| crystal | symmetry | functional | remark | energy of formation [eV/atom] |
|---|---|---|---|---|
| Ag2BrCl3 | Pm, #6 | HSE06+D3(BJ) | doubtful: it includes the strain energy of another functional's geometry | -0.3 |